First-principles data

According to rev-vdW-DF2//r2SCAN+rVV10, the etch step (*Si)(*SiH)2SiH + HBr(g) → (*Si)(*SiH)2SiBr + H2(g) (HBr replacing H) on Si(110), with one H on each top Si atom (1.25 nm² cell) (remark: not checked against measurements) has an E_ads of the reactant (negative if bound) of -0.15 eV, an E(separated products) − E(separated reactants) of -0.92 eV and an E(adsorbed products) − E(separated reactants) of -0.17 eV.
According to RPBE//r2SCAN+rVV10, the etch step (*O)3SiF + FNO(g) → (*O)2SiF2 + *ONO (FNO breaking the Si-O back bond) on amorphous SiO₂ with a surface OH concentration of 4.1 × 10¹⁴ cm⁻² (fourfold-coordinated Si, initially 1.58 Å from F and 1.60/1.61/1.63 Å from its O neighbors, 1.60 Å bond dissociates, 1.45 nm² simulation cell) (remark: not checked against measurements; one patch of a glass that a learned potential made; one site of one small amorphous model; the reference surface relaxed to a lower form; the surface is metastable, as it has a lower form) has an E_ads of the reactant (negative if bound) of 0.04 eV, an E(product) − E(separated reactants) of 0.60 eV and an E(product) − E(separated reactants) at the best site found of -1.02 eV.